Simulation summary

In3 S2 Se2 (C2/m, no. 12), (110) face, 11.1 Å thick
functional: r²SCAN
mean distance to the nearest neighbour: 2.594 Å
distance between the film's outermost nuclei: 10.09 Å
shortest distance between two atoms: 2.484 Å

CaY4Pt5 intermetallic, (101) thin film, parent-cubic {510} orientation, thickness of about 10 Å, with replacement of the outermost platinum by gold
functional: PBEsol
mean distance to the nearest neighbour: 2.849 Å
height between the outermost atoms: 9.545 Å
distance from a replaced site to the nearest atom of the rest of the film: 2.910 Å

barium indium germanide BaInGe (P3m1, no. 156), (11-20) face, 4.6 Å thick
functional: r²SCAN
mean distance to the nearest neighbour: 2.935 Å
distance between the film's outermost nuclei: 3.005 Å
shortest distance between two atoms: 2.641 Å

Bi2 Sb1 Sc1 Se6 (Cm, no. 8), atomically thin sheet, 1 layer thick
functional: HSE06+D3
mean distance to the nearest neighbour: 2.743 Å
height between the outermost atoms: 6.789 Å
lattice constant a: 4.009 Å
lattice constant b: 7.042 Å

S1 Se2 Te1 Zr2 (Cm, no. 8), atomically thin sheet, 1 layer thick
functional: r²SCAN+D3(BJ)
mean distance to the nearest neighbour: 2.659 Å
height between the outermost atoms: 3.442 Å
lattice constant a: 3.816 Å
lattice constant b: 6.595 Å

RuO2 (P42/mnm), (110) surface, 12.6 Å film
functional: r²SCAN
mean distance to the nearest neighbour: 1.919 Å
distance between the film's outermost nuclei: 11.93 Å
shortest distance between two atoms: 1.861 Å

IrB, (11-20) film, about 14 Å thick, with Ru for the outermost Ir
functional: PBEsol
mean distance to the nearest neighbour: 2.141 Å
height between the outermost atoms: 11.68 Å
distance from a replaced site to the nearest atom of the rest of the film: 2.020 Å

Ag2 S2 Se1 Sn1 (Cmc21, no. 36), (100) face, 12.2 Å thick
functional: HSE06
mean distance to the nearest neighbour: 2.432 Å
distance between the film's outermost nuclei: 10.47 Å
shortest distance between two atoms: 2.366 Å